Task: estimate the r2SCAN+rVV10 result for a wurtzite Al₀.₆₇Sc₀.₃₃N(0001) capacitor with short-circuited Pt(111) electrodes (8 cation planes thick, ordered alloy with zigzag chains of the rarer cation, fcc Pt strained to fit the film, abrupt single-domain model, with Mo in place of the metal of the electrode's first plane at its top interface, polarized toward the top interface) (remark: not checked against measurements).
Answer: average out-of-plane polar cation–anion displacement in the bulk 0.50 Å

Task: estimate the r2SCAN+rVV10 result for a shorted capacitor of wurtzite Al0.67Sc0.33N (0001) between Ti-ended TiN(111) electrodes (8 cation planes thick, ordered alloy with zigzag chains of the rarer cation, rock-salt TiN strained to fit the film, abrupt single-domain model, with W in place of the metal of the electrode's first plane at its top interface, polarized away from the top interface) (remark: not checked against measurements).
Answer: average out-of-plane polar cation–anion displacement in the bulk 0.50 Å